Calculated properties

According to r²SCAN+rVV10, the TaC/o-ZrO2/TaC stack in short circuit ((001)-oriented Pca2_1 film, C-terminated (111) electrodes) (8 cation planes thick, rock-salt TaC strained to fit the film, abrupt single-domain model, polarization counted from cubic fluorite, at the interface that the polarization points away from) (remark: not checked against measurements; an electrode reconstructed) has an areal number density of film O to electrode C contacts of 5.0 per nm², a closest O(film)···C(electrode) contact of 1.32 Å, an average O–C contact length (O in the film, C in the electrode) of 1.35 Å, an areal number density of film O to electrode Ta contacts of 6.3 per nm², a closest O(film)···Ta(electrode) contact of 2.14 Å and an average O–Ta contact length (O in the film, Ta in the electrode) of 2.23 Å.